Calculated properties

| crystal | space group | system | theory | remark | work function φ [eV] |
|---|---|---|---|---|---|
| Hf4 N5 Ti1 | I4/m | (110) surface plane, 19.9 Å thick film | DFT (r2SCAN) | - | 2.74 |
| Sc4Pd2Al | R-3m | (0001) surface, 14.7 Å film | MS-B86bl | - | 2.56 |
| Ge1 Mo1 O2 | R-3m | (11-20) surface plane, 8.4 Å thick film | DFT (r2SCAN) | doubtful | 3.72 |
| Ag1 In5 Mg4 | - | (110) slab, thickness of about 9 Å, with substitution of the outermost In by Cd | DFT (r2SCAN) | - | 3.97 |
| Au8 Ge1 | I4/mmm | (110) surface plane, 6.2 Å thick film | r2SCAN+SOC | - | 5.18 |
| Co2 Pt1 Rh1 | I-4m2 | (100) surface plane, 3.7 Å thick film | r2SCAN+rVV10 | - | 4.86 |
| Ag3 Au4 Sn2 | C2/m | (100) surface plane, 8.7 Å thick film | hybrid DFT (HSE06) | doubtful: the cells may differ in a second way, such as a distortion that only some of them made, so their differences needn't come from the stated change | 4.22 |
| Ni1 Sn2 | Pnma | (010) surface plane, 8.0 Å thick film | DFT (LDA) | - | 4.62 |
| Co3 Nb1 | R-3m | (0001) surface plane, 14.4 Å thick film | DFT (r2SCAN) | doubtful | 4.88 |
| Cu5 Pt6 Sb1 | - | (001) slab, about 12 Å thick, orientation given in the ordered crystal's axes, with nickel in place of the outermost copper | DFT (PBEsol) | - | 5.38 |
| Ta2Ru5As | Pbam | (100) surface, 8.1 Å film | hybrid DFT (HSE06) | - | 4.26 |
| La1 P2 Rh2 | P4/nmm | (100) surface plane, 10.4 Å thick film | hybrid DFT (HSE06) | doubtful | 3.94 |